Task: estimate the r2SCAN meta-GGA result for an excess argon atom in a-Ti<sub>35</sub>Al<sub>15</sub>N<sub>50</sub> (in one cell, at the highest saddle of the easiest endless path, with nearby atoms Ti 2.32, N 2.44, Al 2.51, N 2.52, N 2.57, Ti 2.59, Al 2.61 Å away) (remark: a learned potential made the glass).
Answer: imaginary local-mode frequency of Ar with the host fixed, lowest of three 68 cm⁻¹, intermediate of the three vibrational eigenfrequencies of the Ar atom in a static host 218 cm⁻¹ and highest of the three Ar vibrational frequencies with host atoms fixed 372 cm⁻¹